First-principles data

We ran HSE on RaSb2O6 [#162] (-1.5% biaxial strain in the (0001) plane) and found that its theoretical minimum direct band gap is 5.035 eV, its ΔE vs. the undeformed cell is 6.458 meV/atom and its average in-plane stress (σ_xx + σ_yy)/2 (tensile > 0) is -4.125 GPa.

When Ni5Mn3 [#139] is calculated with MEAM (force field) (remark: doubtful: it relaxed to a cell whose proportions differ from the given one's by over 8%), the lowest optical-branch frequency at the BZ center (negative for an imaginary mode) is -82.12 cm^-1.

We ran HSE on CaBi2TiO6 [#146] and found that its theoretical bandgap is 4.08 eV.

When PtPdSi2 [#225] is calculated with GGA-PBEsol, the E_f is -0.36 eV/atom.